First-principles data

Task: estimate the r2SCAN ΔSCF on r2SCAN+rVV10 geometries result for an F atom (bonded to C; accepting an H bond from O; one of 2 alike) of intact adsorbed CF2 on hydroxylated α-Al₂O₃(0001) surface with 15.3 bridging OH groups per nm² (adsorbate coverage of 0.73 per nm²) (remark: its lab check passed, but had no case like this).
Answer: F 1s XPS binding energy referred to the vacuum level of the surface before adsorption and calibrated to a single measured peak 690.62 eV

Task: estimate the PBEsol ΔSCF on r2SCAN+rVV10 geometries result for an F atom (bonded to B; one of 3 alike) of intact adsorbed BF3 on dried non-crystalline SiO₂ with strained, surface-exposed Si and free OH at an areal density of 1.4 nm⁻² (adsorbate coverage of 0.69 per nm²) (remark: its lab check passed, but had no case like this; one small patch, and a learned potential made the glass; the surface is metastable, as it has a lower form; at best metastable, as a reacted form is lower).
Answer: F 1s XPS binding energy referred to the vacuum level of the surface before adsorption and calibrated to a single measured peak 691.28 eV